We ran DFT (r2SCAN) on an O atom (bonded to 2 In, 1 Ga and 1 Zn; to 1 In, 1 Ga and 2 Zn without the defect; 2.35 Å from the defect) at an O vacancy (charge +2; the missing O was bonded to 1 In and 3 Zn; nearest metals Zn at 2.0 Å, In at 2.2 Å, Zn at 2.4 Å, Zn at 2.7 Å and Zn at 3.3 Å) in amorphous InGaZnO4 (remark: such values missed their lab check; a learned potential made the glass; includes a lasting rearrangement of the glass) and found that its quadrupole coupling C_Q of ¹⁷O is 2.65 MHz and its field-gradient asymmetry η is 0.71.